1. hydroxylated monoclinic HfO2(-111), with 2.3 terminal OH and 2.3 bridging OH per nm², surface Hf atom (bonded to 6 O, and to O of the adsorbate; 1.5 Å below the adsorbate-free surface's top heavy atom; one of 2 alike) beside intact adsorbed Hf(OtBu)4, coverage 0.57 per nm²: HSE06 ΔSCF on r²SCAN+rVV10 geometries (remark: its lab check passed, but had no case like this; less sure for a transition metal in a compound) core-level Hf 4f7/2 binding-energy shift (relative to the substrate's own line) 0.01 eV